First-principles data

* tetragonal Ta2N (P4/nmm), neutral missing N atom, N-rich: DFT-r2SCAN defect formation energy 2.62 eV